Calculated properties

Formula, Space group, Case, Functional, Remark, Electron affinity χ [eV]
CdZn2STe2, P3m1, "(11-20) surface, 4.2 Å film", r2SCAN+SOC, -, 3.13
trigonal Cd2Hg2SSe3, #156, "(11-20) slab, 4.3 Å film", DFT (PBEsol), -, 3.93
CdSn4Se5, I4/mmm, "(100) surface, 8.4 Å film", SCAN+rVV10, -, 3.99
Ca2MgO3, P-3m1, "(11-20) surface, 9.7 Å film", DFT (LDA), -, 1.15
tetragonal K2NaNbSe4, #121, "(100) slab, 12.0 Å film", MS2, -, 3.88
RbI3, Pnma, "(001) surface, 14.7 Å film", DFT (r2SCAN), -, 4.18
Pb4SnS4Te, R3m, "(11-20) surface, 6.3 Å film", DFT (LDA), "doubtful: the cells may differ in a second way, such as a distortion that only some of them made, so their differences needn't come from the stated change", 4.11
monoclinic Ti2Te3, #12, "(010) slab, 3.7 Å film", DFT (PBEsol), -, 4.63
tetragonal GaAl4N5, #82, "(100) slab, 13.9 Å film", rev-vdW-DF2, -, 5.05
trigonal ZnHfN2, #156, "(11-20) slab, 4.8 Å film", vdW-DF2, -, 2.48
monoclinic Ga3Al2N2P3, #8, "(010) slab, 3.6 Å film", hybrid DFT (HSE06), -, 3.13
monoclinic In4Se3S, #6, "sheet, 1 layer", r2SCAN+rVV10, doubtful, 4.32